Mn3Mo3B8 (Pmm2) / r2SCAN / largest sphere-integrated spin magnetic moment: 2.48 Bohr magnetons
Pt4Rh4W (P1) / r2SCAN / density of states at the Fermi level: 1.02 per eV per atom